Calculated properties

crystal	system	theory	remark	core-level Pt 4f7/2 binding-energy shift (relative to Pt bonded to 8 C in gaseous Pt(MeCp)Me3, after adding the adsorbate-free surface's work function) [eV]
Ru(0001)-p(2×2)-O (θ = 1/4, hcp sites)	Pt atom (bonded to 4 C, and to 3 Ru of the surface) of intact adsorbed Pt(MeCp)Me3, θ = 0.99 nm⁻²	RPBE ΔSCF on r2SCAN+rVV10 geometries	not checked against measurements; partly dissociated, with a bond stretched by over 18%; less sure for a transition metal in a compound	-1.55